PBE predicts that RuRh in P2/m (+1.5% biaxial strain in the (010) plane) has an average volume per atom of 14.2 Å³ per atom.
MACE-MPA-0 (machine-learned potential) predicts that La2PbSiO6 in I4/m has an average volume per atom of 13.7 Å³ per atom.